First-principles data

With r²SCAN, we obtain for copper silicide (Cu4Si) in #74 an interband ε_2 at 0.5 eV of 64, an interband ε_2 at 0.75 eV of 33, an interband ε_2 at 1 eV of 19, an interband ε_2 at 1.25 eV of 18, an interband ε_2 at 1.5 eV of 16 and an interband ε_2 at 2 eV of 15.

Calculations on Sr3AuGa3Ge2 in P-62m with r²SCAN yield a NN Au–Ga separation of 2.86 Å, a NN Ga–Ge separation of 2.87 Å and a NN Sr–Au separation of 3.09 Å.

With r²SCAN, we obtain for lithium tetrachlorogallate (LiGaCl4) in #14 an E_hull of 0.0 meV/atom, a cohesive energy E_c of 3.21 eV per atom and a volumetric mass density of 2.45 g/cm^3.

With r²SCAN, we obtain for scandium copper germanide (Sc6Cu5Ge) in #71 a C44 of 53.3 GPa, a C55 of 23.2 GPa and a C66 of 60.9 GPa.

With r²SCAN, we obtain for the Sc-Mg-Ga-Al compound ScMgGaAl in #47 (remark: metallic, and in good metals electrons carry most of the heat) a ratio of bulk to shear moduli (K/G) of 1.16, a speed of sound (longitudinal) of 6.52 km s⁻¹, a transverse speed of sound of 4.13 km s⁻¹, a mean sound speed of 4.54 km s⁻¹, a Θ_D of 514 K and a κ_min of 1.2 W/m·K.

With r²SCAN, we obtain for vanadium aluminum hydride (V5Al2H2) in #12 a number of 3d electrons per vanadium atom in filled states of 4.0, a V 3d-band center vs. E_F (occupied states) of -1.55 eV, a number of 3p electrons per aluminum atom in filled states of 2.5, an Al 3p-band center vs. E_F (occupied states) of -2.84 eV, a number of 1s electrons per hydrogen atom in filled states of 1.2 and a H 1s-band center vs. E_F (occupied states) of -7.13 eV.

Calculations on K2AgAlAs2 in Ibam with r²SCAN+rVV10 yield an average Bader volume of K of 22.1 Å^3, an average Bader volume of Ag of 21.1 Å^3, an average Bader volume of Al of 7.4 Å^3 and an average Bader volume of As of 37.7 Å^3.

Calculations on Ge2VI6 in C2/m with r²SCAN+U+rVV10 yield an average Bader volume of Ge of 19.0 Å^3, an average Bader volume of V of 13.6 Å^3 and an average Bader volume of I of 43.5 Å^3.

Calculations on Sr3BiO3Cl3 in #62 with r²SCAN yield an average volume per atom of 22 Å³ per atom.

With r²SCAN+U, we obtain for barium chromium tungsten oxide (Ba2CrWO6) in #139 an average volume per atom of 14 Å³ per atom.

Calculations on the La-Y-Mg-Fe compound La2YMgFe in #123 with r²SCAN yield a maximum spin moment within an atomic sphere of 0.24 μ_B.

With HSE, we obtain for (NH4)2CO3·H2O in Pnma a calculated smallest direct gap of 6.17 eV and a calculated E_g^SOC of 6.11 eV.